Simulation summary

We ran r2SCAN+rVV10 on the ligand transfer F* + AlCl(CH3)2 → CH3* + AlFCl(CH3), which hands CH3 to a top Al atom (originally bonded to 3 O and 3 F; already with 1 CH3 in place of as many F) on (0001) surface of fluorinated α-Al2O3, 15.3 F atoms/nm² (simulation cell with a 1.37 nm² cross-section parallel to the surface) and found that its zero-point correction to the adsorption energy before reaction is 0.02 eV.